Simulation summary

HSE06-D3//r2SCAN+rVV10 gives HfCl4 adsorbed on GaAs(110) with one OH on each top Ga and one H on each top As (coverage 0.74 per nm², intact) (remark: not checked against measurements; the surface is metastable, as it has a lower form; at best metastable, as a reacted form is lower in r2SCAN+rVV10) an E_ad (negative values indicate attraction to the surface) of -1.86 eV.